HSE06 hybrid DFT gives As_Si–C_i in c-silicon (charge 0, spin 1/2, about Cs symmetry, nucleus: Si with 4 Si at 2.35 to 2.36 Å, 3.32 Å from the atom with the most spin, mean of 2 alike) (remark: sensitive to the k-mesh; the isotropic part lacks core polarization) a smallest-magnitude principal value of the ²⁹Si hyperfine tensor of -28.2 MHz, a ²⁹Si A-tensor principal component of second-largest magnitude of -28.9 MHz and a silicon-29 hyperfine interaction along the principal axis of strongest coupling of -41.2 MHz.
HSE06 hybrid DFT gives a vacancy of C next to a vacancy of C in 4H-SiC in P63mc (4H polytype, charge +1, spin 1/2, on the hexagonal site of C and the quasi-cubic site of C, about Cs symmetry, nucleus: Si with 4 C at 1.88 to 1.90 Å, 3.05 Å from the atom with the most spin, mean of 2 alike) (remark: the isotropic part lacks core polarization) a smallest-magnitude principal value of the ²⁹Si hyperfine tensor of -16.9 MHz, a ²⁹Si A-tensor principal component of second-largest magnitude of -17.5 MHz and a silicon-29 hyperfine interaction along the principal axis of strongest coupling of -24.6 MHz.